Simulation summary

* YbGa3 (space group Pm-3m): r2SCAN r2SCAN resistivity of a square wire of width 8 nm at 300 K 30.5 μΩ cm
* Au1 Cs3 Hg1 (space group #161), wavelength: 633, thickness: 200: r2SCAN b* value 21, C* 29, fraction of incident solar radiation absorbed by a flat surface 66 %, visible light transmission (VLT) at 200 nm film thickness 4 %, hyperbolic bandwidth 0.01 eV, reflectance contrast between polarisations at 633 nm 4 points
* potassium magnesium hydride (space group #221): r2SCAN+rVV10 ρ_calc 1.75 g/cm3, E_hull (compound itself excluded from the hull) -19 meV per atom, cohesive energy (E_coh) 2.33 eV/atom
* LiSmMnO4 (space group I4mm): r2SCAN ρ_calc 5.83 g/cm3, E_hull (compound itself excluded from the hull) 127 meV per atom
* Ge3 Li2 Mg1 (space group #10): r2SCAN fraction of incident solar radiation absorbed by a flat surface 24 %, −ε′/ε″ (300 nm) 0.52, reflectance at 300 nm 51 %, visible light transmission (VLT) at 10 nm film thickness 21 %, reflectance contrast between polarisations at 300 nm 31 points
* CsPdTlAs2 (space group Cmcm): r2SCAN+rVV10 mean atomic volume 29.1 Å³ per atom
* TlGeF3 (space group Cm): rev-vdW-DF2 mean atomic volume 20.0 Å³ per atom
* Be1 Cl1 N3 (space group #52): r2SCAN, of the electrons alone, at long wavelengths refractive index anisotropy (Δn) 0.294, optical refractive index 1.580
* Po1 S1 Tc1 (space group #216): PBEsol resistivity ρ at 300 K 27.9 μΩ cm
* C1 N3 P1 (space group #167): HSE06 magnetic moment 0.00 Bohr magnetons per atom
* Pa1 S1 (space group #225): r2SCAN mean atomic volume 21.0 Å³ per atom
* o-silicon diphosphide (space group #62): r2SCAN, of the electrons alone, at long wavelengths refractive index anisotropy (Δn) 0.558, optical refractive index 2.922
* lithium antimonate (space group #161): r2SCAN with spin-orbit coupling spin splitting at the top of the valence band with the r2SCAN meta-GGA 1 meV, CBM spin splitting (r2SCAN) 0.000 meV, α_R (CBM, r2SCAN) 0.01 eV Å, ΔE_valley (VBM, r2SCAN) 1 meV
* Bi2 Cl1 In1 Se4 (space group #160): r2SCAN+rVV10 DOS effective mass of electrons m_de 0.31 mₑ, electron effective mass in the lightest direction 0.20 mₑ, m*_e along the heaviest axis 0.72 mₑ, CB to CB+1 separation ΔE at the CBM k-point 0.40 eV, DOS effective mass m_d* for holes 2.79 mₑ, effective hole mass m_h* along the direction of smallest mass 1.22 mₑ
* Ce1 F2 Li1 N1 (space group #63): r2SCAN+rVV10 calculated band-gap energy 1.50 eV
* As3 P1 S6 (space group #1): r2SCAN electronic dielectric constant 6.28